Calculated properties

When SrNbNO$_{2}$ (#99) is calculated with PBEsol+DMFT, the largest persistent d-electron local moment in the paramagnet is 0.000 μ_B and the maximum short-time (τ = 0) d-shell moment is 1.454 μ_B.

When V$_{4}$CrMn (#123) ((100) plane strained biaxially by +2.4%) is calculated with PBEsol+DMFT, the largest persistent d-electron local moment in the paramagnet is 0.233 μ_B, the maximum short-time (τ = 0) d-shell moment is 1.956 μ_B and the quasi-particle mass in units of the bare band mass is 1.270.

We ran PBEsol+DMFT on FeMoO6Pb2 (I4/m) and found that its largest persistent d-electron local moment in the paramagnet is 4.721 μ_B and its maximum short-time (τ = 0) d-shell moment is 4.749 μ_B.

When CrMn$_{3}$Te$_{8}$ (#166) is calculated with PBEsol+DMFT, the largest persistent d-electron local moment in the paramagnet is 3.140 μ_B and the maximum short-time (τ = 0) d-shell moment is 3.393 μ_B.

When V$_{2}$NiAl$_{2}$B$_{2}$ (#65) (biaxially strained by -3% in the (001) plane, cell otherwise fixed) is calculated with PBEsol+DMFT, the largest persistent d-electron local moment in the paramagnet is 0.202 μ_B, the maximum short-time (τ = 0) d-shell moment is 1.806 μ_B and the quasi-particle mass in units of the bare band mass is 1.226.

When inverse Heusler Fe$_{2}$CoGe (under uniaxial strain of +1% in the [001] direction) is calculated with PBEsol+DMFT, the largest persistent d-electron local moment in the paramagnet is 2.443 μ_B and the maximum short-time (τ = 0) d-shell moment is 2.672 μ_B.

When Ni$_{2}$GaS$_{3}$ (#8) (Imm2 site ordering) is calculated with PBEsol+DMFT, the largest persistent d-electron local moment in the paramagnet is 0.340 μ_B, the maximum short-time (τ = 0) d-shell moment is 1.090 μ_B and the quasi-particle mass in units of the bare band mass is 1.822.

We ran PBEsol+DMFT on Fe5PtPd4 (Cmmm) and found that its largest persistent d-electron local moment in the paramagnet is 2.705 μ_B and its maximum short-time (τ = 0) d-shell moment is 2.870 μ_B.

When Ti$_{2}$Al$_{3}$ (#139) is calculated with PBEsol+DMFT, the largest persistent d-electron local moment in the paramagnet is 0.195 μ_B, the maximum short-time (τ = 0) d-shell moment is 1.642 μ_B and the quasi-particle mass in units of the bare band mass is 1.188.

We ran PBEsol+DMFT on Ti2Br5Cl (Amm2) and found that its largest persistent d-electron local moment in the paramagnet is 0.552 μ_B, its maximum short-time (τ = 0) d-shell moment is 1.451 μ_B and its quasi-particle mass in units of the bare band mass is 1.646.

We ran PBEsol+DMFT on Sr$_{2}$VGeO$_{6}$ (#225) and found that its largest persistent d-electron local moment in the paramagnet is 0.982 μ_B and its maximum short-time (τ = 0) d-shell moment is 1.536 μ_B.

We ran PBEsol+DMFT on Co$_{3}$Cu$_{2}$In (#12) and found that its largest persistent d-electron local moment in the paramagnet is 1.080 μ_B, its maximum short-time (τ = 0) d-shell moment is 1.650 μ_B and its quasi-particle mass in units of the bare band mass is 3.276.